- Al$_{3}$Ga$_{3}$Y$_{2}$ (R-3m, no. 166), neutral Y-on-Al antisite defect (Y$_{\mathrm{Al}}$), 32-atom host supercell, chemical potentials taken from the elemental phases: PET-OMAD-S (machine-learned potential) defect formation energy 0.73 eV
- PdAu2In (I-4m2), (100) surface, 10.3 Å film: r²SCAN+D3(BJ) work function 4.66 eV
- As$_{2}$La$_{6}$P$_{3}$S (C2/m, no. 12): rMS-RPBEl density of states within about 0.4 eV of the Fermi level 0.222 states/eV per atom
- Mg2SiGeO6 (Cm): DFT-r2SCAN (remark: doubtful: the cell and its end members may not have kept one structure) energy of mixing from MgSiO3 and MgGeO3 in the Cm structure -34.17 meV/atom
- C$_{2}$NOZr$_{4}$ (R-3m, no. 166), neutral O vacancy (V$_{\mathrm{O}}$), 32-atom host supercell, chemical potentials taken from the elemental phases: DFT-r2SCAN defect formation energy 5.09 eV
- Cd$_{2}$CuGaS$_{4}$(010) surface (Cm, no. 8), 9.7 Å thick film: r²SCAN+D3(BJ)-ATM ionization potential 5.08 eV
- AgBr$_{6}$K$_{2}$Ni(10-10) surface (R-3, no. 148), 6.3 Å thick film: DFT-HSE06 net moment 0.23 μB per atom
- Zr2TaS6, neutral S vacancy (next to 2 Ta and 1 Zr) in a sheet, 27-atom cell: DFT-r2SCAN height between the outermost atoms 3.169 Å, mean outward shift of the defect site's first shell of neighbours 0.411 Å, largest shift of a host atom 0.474 Å
- rock-salt americium phosphide: DFT-HSE06 largest spin moment on one atom 5.953 μB
- Mg2Cd3Se2Te3 (Cm): PET-MAD-S 1.6 (machine-learned potential) shear modulus (Hill average) 14.26 GPa, Young's modulus (Hill average) 38.32 GPa, Poisson's ratio (Hill average) 0.344, longitudinal speed of sound in a polycrystal 3.506 km/s, transverse speed of sound in a polycrystal 1.710 km/s, elastic Debye temperature 181.0 K
- Ag$_{3}$Cu (R-3m, no. 166): r²SCAN+D3(BJ)-ATM density of states within about 0.2 eV of the Fermi level 0.261 states/eV per atom
- Ta2Mo3CrC6 (P3m1), neutral Ta vacancy (site 1 of 2), 48-atom cell: DFT-PBEsol density of states within about 0.4 eV of the Fermi level 0.401 states/eV per atom
- As$_{7}$Ga$_{2}$In$_{6}$Sb (Cm, no. 8), substitutional Ge impurity at the In site (Ge$_{\mathrm{In}}$) (site 2 of 6), 1/18 substitution: DFT-r2SCAN lattice constant a 7.420 Å, lattice constant b 4.281 Å, lattice constant c 28.07 Å, mean distance from the doped site to its 4 nearest neighbours 2.513 Å, change in volume per atom -0.496 %
- AlB$_{4}$Mo (Immm, no. 71), substitutional S impurity at the B site (S$_{\mathrm{B}}$), 1/16 substitution: r²SCAN+SOC density of states within about 0.4 eV of the Fermi level 0.247 states/eV per atom
- PdTe$_{5}$(100) surface (P2/m, no. 10), 20.3 Å thick film: DFT (LDA) work function 5.02 eV
- Pb2PdCl6 (P21/c), (001) surface, 12.1 Å film: HISS+SOC calculated smallest direct gap 3.718 eV